reaction Ru(cymene)(chd)* → Ru(cyclo[C(C(CH3)2)CHCHC(CH3)CHCH])(chd)* + H* on Ru(0001) precovered with 0.6 cymene per nm², 1.59 nm² cell, chd: 1,3-cyclohexadiene, cymene: p-cymene by harmonic transition-state theory on optB88-vdW//rev-vdW-DF2 (remark: the same calculation in rev-vdW-DF2 missed its lab check on clean surfaces' barriers; may be too fast, as any rise to the separated fragments isn't counted) => log₁₀ of the forward rate constant kf (s⁻¹) at 200 °C 10.4, log₁₀ of the forward rate constant kf (s⁻¹) at 300 °C 10.9, log₁₀ of the forward rate constant kf (s⁻¹) at 400 °C 11.2
the reaction CF3C(O)CO* → CF3CO* + CO* on Rh(211) by harmonic transition-state theory on rev-vdW-DF2 (remark: this method missed its lab check on barriers) => log₁₀ of the forward rate constant kf (s⁻¹) at 200 °C 8.7, log₁₀ of the forward rate constant kf (s⁻¹) at 300 °C 9.5, log₁₀ of the forward rate constant kf (s⁻¹) at 400 °C 10.0, base-10 logarithm of the per-site reverse rate constant in s⁻¹ at 300 °C and unit coverages -1.3
BH2N(CH3)2(a) → BHN(CH3)2(a) + H(a) on the Mo(110) facet by harmonic transition-state theory on optB88-vdW//rev-vdW-DF2 (remark: the same calculation in rev-vdW-DF2 missed its lab check on barriers) => log₁₀ of the forward rate constant kf (s⁻¹) at 200 °C 9.2, log₁₀ of the forward rate constant kf (s⁻¹) at 300 °C 10.0, log₁₀ of the forward rate constant kf (s⁻¹) at 400 °C 10.6, base-10 logarithm of the per-site reverse rate constant in s⁻¹ at 300 °C and unit coverages 8.8, log10 of the reaction probability per gas-surface collision at 300 °C 0.0
SiH4* → SiH3* + H* on Ir(111) precovered with 7.8 Si/nm², 1.03 nm² surface supercell by harmonic transition-state theory on optB88-vdW//rev-vdW-DF2 (remark: the same calculation in rev-vdW-DF2 missed its lab check on clean surfaces' barriers) => log₁₀ of the forward rate constant kf (s⁻¹) at 200 °C 7.3, log₁₀ of the forward rate constant kf (s⁻¹) at 300 °C 8.1, log₁₀ of the forward rate constant kf (s⁻¹) at 400 °C 8.6, base-10 logarithm of the per-site reverse rate constant in s⁻¹ at 300 °C and unit coverages 1.0, log10 of the reaction probability per gas-surface collision at 300 °C -3.5